First-principles data

At the r²SCAN level, Sc5MgCo4 [R-3m] shows a formation energy of -0.20 eV/atom.